Calculated properties

With PBEsol, we obtain for a Ru(Ni) center in L12 NiPt3 in Pm-3m (1 in 8) (remark: doubtful) a net spin moment of the cell of 8.231 μB.

Calculations on a film, in (100) orientation, of HfTiGeSi3 (about 9 Å thick (on the ordered crystal's own axes)) with PBE yield a work function of 4.09 eV.

With PBE, we obtain for the (110) surface of NaAgO in F-43m (3.9 Å film) a calculated band gap of 0.78 eV.

With r2SCAN, we obtain for a neutral C vacancy in Ti2InC in P63/mmc (32-atom cell, from the pure elements) (remark: doubtful: it includes the strain energy of another functional's geometry) a formation energy of 3.60 eV.

Calculations on the rock-salt lithium chloride (001) surface in Fm-3m (15.4 Å film) with LDA yield an ionization energy of 7.47 eV.

Calculations on In6P3Sb2As in P31m with PET-OMAD-S+D3(BJ) (machine-learned potential) yield a shear modulus (Hill average) of 22.71 GPa, a Young's modulus (Hill average) of 60.24 GPa, a highest zone-centre vibration of the computed cell of 312.2 cm⁻¹, an energy of mixing from In2PAs and In2PSb in the P3m1 structure of -1.515 meV/atom, a Poisson's ratio (Hill average) of 0.326 and a Vickers hardness (empirical estimate) of 3.429 GPa.

Calculations on a two-dimensional structure of AlGa5Se6 with LDA (remark: doubtful) yield an ionization energy of 5.99 eV.

Calculations on the (11-20) surface of MoIr in P-6m2 (4.1 Å film) with LDA yield a surface energy of 3.39 J/m².

With r2SCAN, we obtain for a Bi(Ge) center in GeSi9 in I-4 (1 in 4) (remark: doubtful: it includes the strain energy of another functional's geometry) a substitution energy of 1.73 eV.

Calculations on a two-dimensional structure of Janus SnSSe (3 layers) with PBE+D3(BJ) (remark: doubtful) yield an ionization energy of 6.37 eV.

Calculations on ZnHfO3 in R3c with PBEsol yield a static dielectric constant of 27.5.

Calculations on the TaMn2 (10-10) surface in P63/mmc (12.3 Å film) with PBEsol (remark: doubtful) yield a work function of 4.37 eV.

Calculations on the (010) face of antimony phosphate (SbPO4) in P21/m (18.2 Å film) with PBEsol yield an electron affinity of 3.18 eV.

Calculations on Zr2TiC3 in Immm with PBE yield a density of 6.059 g/cm³, a mean distance to the nearest neighbour of 2.271 Å, a lattice constant a of 3.251 Å, a lattice constant b of 4.610 Å, a lattice constant c of 9.738 Å and a mean distance from Zr to its 6 nearest neighbours of 2.317 Å.

Calculations on the CoNiAl2 (110) surface in P4/mmm (4.1 Å film) with PBEsol yield a magnetic moment of 0.00 μB per atom.

Calculations on Al4AsP3 in P-43m with PBEsol yield a hole mass (harmonic mean over directions) of 0.312 m_e, a shear modulus (Hill average) of 44.12 GPa, a Young's modulus (Hill average) of 112.5 GPa, a highest zone-centre vibration of the computed cell of 423.1 cm⁻¹, an energy of mixing from AlAs and AlP in the F-43m structure of 4.955 meV/atom and a Poisson's ratio (Hill average) of 0.275.

Calculations on the (11-20) face of bismuth antimonide (BiSb) in R3m (8.8 Å film) with HSE06 yield an ionization energy of 4.50 eV.

With MACE-MPA-0 (machine-learned potential), we obtain for the (010) face of dicalcium cuprate (Ca2CuO3) in Immm (5.7 Å film) a surface energy of 1.14 J/m².

With PBE, we obtain for a Zn(Al) center in Ti2NbRu4Al in R-3m (1 in 4) a substitution energy of 1.32 eV.

Calculations on a sheet of graphite (C) in P63/mmc (1 layer) with r2SCAN+rVV10 yield a cleavage energy of 0.36 J/m².

Calculations on a two-dimensional structure of 2H-WSSe in P63mc (1 layer) with PBE+D3(BJ) yield a cleavage energy of 0.59 J/m².

Calculations on a neutral Hf-on-Si antisite in HfSiC2 in R3m (under +2.25% of biaxial strain in the (0001) plane (on the ordered crystal's own axes), 28-atom cell, from the pure elements) with PBE yield a formation energy of -1.03 eV.

Calculations on MnWCoNi in Fmmm with r2SCAN yield a density of states within about 0.4 eV of the Fermi level of 0.983 states/eV per atom.

With PET-OMAD-S (machine-learned potential), we obtain for B3P2Sb in P3m1 a volume of 13.5 Å³ per atom.